Simulation summary

When In2GaBP4 in I-42m, No. 121 is calculated with PBEsol, the theoretical energy band gap is 0.8 eV.
We ran vdW-DF2 on NiO in I4/m (on the lattice of SnO) and found that its theoretical energy band gap is 0.0 eV. In experiments on unstrained NiO (rock-salt), the band gap is 4.0 eV (approximate).